AlN, +0.5% uniaxial strain parallel to [1-100] by PET-OMAD-S (machine-learned potential) -> energy relative to the unstrained cell 0.248 meV/atom, uniaxial stress, positive in tension 1.541 GPa
CaMnBi$_{2}$ [P4/nmm, No. 129], +3.6% (100) biaxial strain, out-of-plane dimension fixed by GGA-PBEsol (remark: doubtful) -> energy relative to the unstrained cell 16.18 meV/atom